Calculated properties

At the r²SCAN+rVV10 level, an O atom (bonded to C and Ru, and to 2 Mo of the surface) of intact adsorbed Ru(acac)3 on bare Mo(110) (coverage 0.65 per nm²) (remark: partly dissociated, with a bond stretched by over 18%; at best metastable, as a reacted form is lower) shows a bond length O-C of 1.42 Å, a bond length O-Ru of 2.32 Å, a shortest bond length O-Mo (to the surface) of 2.17 Å, a longest bond length O-Mo (to the surface) of 2.20 Å and a height above the adsorbate-free surface's top heavy atom of 1.8 Å.